Relaxed structures from a DFT study of gaseous Cr(CO)5(SMe2); name: pentacarbonyl(dimethyl sulfide)chromium

They can include metastable forms and fragments. An ion may have rearranged or come apart. Learned potentials proposed many of the starting structures.

The neutral form of Cr(CO)5(SMe2) (7 C, 1 Cr, 6 H, 5 O and 1 S atoms, singlet), relaxed in ωB97X-D3(BJ):
20
pbc="F F F"
Cr -0.319 0.833 -0.793
C -2.155 0.47 -0.479
O -3.27 0.262 -0.318
C -0.772 1.567 -2.442
O -1.049 2.015 -3.463
C -0.105 -0.879 -1.571
O 0.028 -1.92 -2.032
C 1.503 1.229 -1.147
O 2.594 1.477 -1.39
C -0.52 2.536 0.047
O -0.646 3.563 0.531
C 1.832 -0.941 1.21
S 0.259 -0.085 1.345
C -0.795 -1.499 1.681
H 2.055 -1.454 2.156
H 1.816 -1.662 0.381
H 2.606 -0.185 1.02
H -1.819 -1.126 1.812
H -0.47 -1.989 2.609
H -0.771 -2.213 0.846

The cation of Cr(CO)5(SMe2) (7 C, 1 Cr, 6 H, 5 O and 1 S atoms, charge +1, doublet), relaxed in ωB97X-D3(BJ):
20
pbc="F F F"
Cr -0.327 0.836 -0.821
C -2.188 0.455 -0.459
O -3.28 0.23 -0.252
C -0.815 1.644 -2.567
O -1.091 2.096 -3.563
C -0.128 -0.958 -1.665
O 0.001 -1.998 -2.083
C 1.54 1.211 -1.151
O 2.634 1.433 -1.351
C -0.517 2.633 0.076
O -0.622 3.634 0.581
C 1.858 -0.935 1.225
S 0.252 -0.132 1.267
C -0.805 -1.52 1.692
H 2.044 -1.389 2.207
H 1.901 -1.703 0.441
H 2.618 -0.164 1.042
H -1.828 -1.142 1.815
H -0.465 -1.934 2.65
H -0.779 -2.297 0.915

The anion of Cr(CO)5(SMe2) (7 C, 1 Cr, 6 H, 5 O and 1 S atoms, charge -1, doublet), relaxed in ωB97X-D3(BJ):
20
pbc="F F F"
Cr -0.289 0.091 -1.61
C -2.043 -0.398 -1.159
O -3.133 -0.686 -0.886
C -0.753 1.003 -3.111
O -1.05 1.592 -4.07
C -0.424 1.539 -0.435
O -0.507 2.435 0.3
C 1.55 0.424 -1.769
O 2.684 0.647 -1.872
C -0.047 -1.582 -2.436
O 0.098 -2.606 -2.958
C 1.756 0.037 2.031
S 0.737 -0.85 3.219
C -0.874 -0.606 2.458
H 1.623 -0.377 1.021
H 1.502 1.107 2.012
H 2.804 -0.082 2.34
H -0.879 -0.988 1.427
H -1.61 -1.16 3.057
H -1.147 0.459 2.441
